Simulation summary

When La4Ni2Ru in I-42d is calculated with r2SCAN, the shear modulus G is 11 GPa and the elastic modulus (E) is 30 GPa.
When La5P12Ru19 in P-62m is calculated with r2SCAN, the shear modulus G is 91 GPa and the elastic modulus (E) is 238 GPa.
When Mg3N2 in Ia-3 is calculated with r²SCAN+rVV10, the shear modulus G is 86 GPa and the elastic modulus (E) is 208 GPa.
We ran r2SCAN on Sc11Cu4In9 in Cmmm and found that its shear modulus G is 40 GPa and its elastic modulus (E) is 103 GPa.